Q: What does r2SCAN+rVV10 give for bis(cyclopentadienyl)dihydridomolybdenum adsorbed on a full inhibitor layer of butanethiol (bound by BuSH → C4H9* + S* + ½ H2; 2.7 per nm²), less one molecule per cell, on clean tungsten (110) surface (1.48 nm² surface unit cell)?
A: The minimum C(molecule)–W(surface) distance is 2.16 Å, the minimum Mo(molecule)–W(surface) distance is 2.64 Å, the height of the precursor Mo atom above the topmost heavy atom of the undisturbed layer is -2.2 Å and the net charge of the adsorbed molecule by Bader charge analysis is -1.54 e.